DFT results

When the band of the antisymmetric C-H stretch of CH3 bonded to N (the lower in wavenumber of 2 such; one mode per cell) at the reacting site after the step O-H* + SiMe3(NMe2) → O-SiMe2(NMe2)* + CH4 on a-SiO<sub>2</sub> (4.1 OH/nm²) (1.5 nm² cell) is calculated with r2SCAN+rVV10 (remark: such values missed their lab check in r2SCAN+rVV10; one small patch, and a learned potential made the glass; noisy force constants; the product may have lower forms), the harmonic wavenumber is 3050 cm-1, the anharmonic wavenumber (Morse estimate) is 2923 cm-1 and the harmonic wavenumber with D in place of H is 2258 cm-1.
When one HF molecule in Si<sub>30</sub>C<sub>10</sub>O<sub>55</sub>H<sub>30</sub> model of organosilicate glass (SiCOH) with a methyl-to-silicon ratio of 1:3 (at one cell's bottleneck, centred 1.83 Å from the nearest atom of the undisturbed glass, closest contact F to H 2.10 Å) is calculated with r2SCAN on r2SCAN+rVV10 geometries (remark: not checked against measurements; the glass is a bond-switching model; the gas only turns or shifts at the saddle; a lower path may be missing), the barrier to permeation (highest point of the easiest path through the glass, relative to the free gas) is 0.01 eV and the barrier to diffusion (highest point of the easiest path through the glass, relative to the lowest site) is 0.41 eV.
When CH2NCH adsorbed on N-terminated ε-TaN(10-11) is calculated with RPBE//rev-vdW-DF2 (remark: the same calculation in rev-vdW-DF2 missed its lab check), the formation energy (against CH4(g), NH3(g) and H2(g)) is 1.82 eV.
We ran PBE0-D3(BJ)//ωB97X-D3(BJ) on the product complex of the gas-phase protolysis IrCp(CO)2 + HCl → IrCl(CO)2 + CpH (singlet) (remark: not checked against measurements) and found that its enthalpy at 298 K relative to the separated reactants is -24.9 kJ/mol.